Task: estimate the DFT-PBEsol result for the band of the bend of OH bonded to In and Si (one mode per cell) at the reacting site after the step O-SiMe3* + InMe3 → O-InMe2* + SiMe4 (earlier: SiMe3(NMe2) binds at O-H and loses NMe2 as HNMe2) on alpha-cristobalite SiO2 (101) surface carrying 4.9 × 10¹⁴ single silanols/cm² (A_cell = 1.6 nm²) (remark: such values missed their lab check in r2SCAN+rVV10; another conformer than in r2SCAN+rVV10; the product may have lower forms).
Answer: vibrational frequency in the harmonic approximation 1071 cm⁻¹